MgCeNi$_{4}$ [F$\bar{4}$3m], Ca replacing Mg, 1 out of 8 by GGA-PBEsol => ΔE$_{sub}$ 0.59 eV
Zr$_{2}$Pd$_{9}$Ge [P4/mmm], Nb replacing Zr, 1 out of 4 by HSE => ΔE$_{sub}$ 2.15 eV
Cd$_{4}$AsSe$_{2}$I [I$\bar{4}$2m], Cl replacing Se, 1 out of 8 by PBEsol+D3(BJ) (remark: doubtful: it includes the strain energy of another functional's geometry) => ΔE$_{sub}$ 0.28 eV
CsLi2BiBr6 [R-3], Na substituting for Li, 1 in 6 by GGA-PBEsol => ΔE$_{sub}$ 0.04 eV
B20 PtAl [P213], Cu substituting for Al, 1 in 16 by BEEF-vdW (remark: doubtful: it includes the strain energy of another functional's geometry) => ΔE$_{sub}$ 1.87 eV
Ca$_{2}$Bi$_{2}$Se$_{5}$ [P$\bar{3}$m1], Sr replacing Ca, 1 out of 8 by r2SCAN+D3(BJ) => ΔE$_{sub}$ 0.03 eV
Ag$_{7}$Al$_{3}$ [Pm], Cd replacing Ag (site 3 of 7), 1 out of 28 by mBEEF (remark: doubtful: it includes the strain energy of another functional's geometry) => ΔE$_{sub}$ 0.00 eV
CdZn5Se6 [Cm], P substituting for Se (site 1 of 6), 1 in 18 by r2SCAN+D3(BJ) => ΔE$_{sub}$ 2.13 eV
Ti2CrCoPt2Al2 [P-4m2], Mn substituting for Pt (site 1 of 2), 1 in 8 by r²SCAN => ΔE$_{sub}$ 2.16 eV
AgInSe$_{2}$ (silver indium selenide) [R$\bar{3}$m], Co replacing In, 1 out of 7 by SevenNet-l3i5 (machine-learned potential) => ΔE$_{sub}$ 1.11 eV
M'-yttrium tantalate, Cu replacing Ta, 1 out of 4 by GGA-PBEsol => ΔE$_{sub}$ 12.05 eV
Sc$_{4}$As$_{3}$Se [Pm$\bar{3}$m], Br replacing Se, 1 out of 4 by SCAN (remark: doubtful: it includes the strain energy of another functional's geometry) => ΔE$_{sub}$ 1.27 eV